DFT results

tetragonal InGeGaTe3 (space group I4mm); PET-OMat-S (machine-learned potential) (remark: without LO-TO splitting); highest zone-center phonon: 147 cm-1
tetragonal ZrGa (space group P4/mmm); HSE; density of states within about 0.2 eV of the Fermi level: 0.518 states/eV per atom; mean Fermi velocity: 6.824 10⁵ m/s
tetragonal Ga2SiSe (space group I-42d), under biaxial strain of +1% in the (100) plane; GGA-PBEsol; calculated band gap: 0.86 eV
tetragonal ReAlGe (space group P4/nmm), fixed ReAlSi cell; GGA-PBEsol; mean distance to the nearest neighbour: 2.572 Å; mean distance from the Ge site to its 10 nearest neighbours: 2.623 Å
tetragonal ordered Mg0.5Hg0.5Te (space group I-42d), at a pressure of 2 GPa; r²SCAN; change in volume: -4.560 %
orthorhombic PbSbNO2 (space group Ima2); MACE-MPA-0+D3(BJ) (machine-learned potential); formation energy: -0.72 eV/atom
tetragonal RbMg4PAs2 (space group P4/mmm), fixed CsMg4PAs2 cell; HSE; calculated smallest direct gap: 2.195 eV
HgPbF6 (space group R-3); r²SCAN; lowest optical phonon at the zone centre (negative if imaginary): 67.31 cm⁻¹
orthorhombic InAlGa2As4 (space group Amm2); mBEEF; volume: 24.2 Å³/atom
hexagonal NaICl2 (space group P63/mmc); HSE (remark: without LO-TO splitting); highest zone-center phonon: 292 cm-1
RuSn2 (space group I4/mcm), +1.6% biaxial strain in the (100) plane, other dimensions held; revTPSS; calculated band gap: 0.00 eV
ZrGeO4 (space group Cmmm); DFT-LDA; hole mass (harmonic mean over directions): 1.683 m_e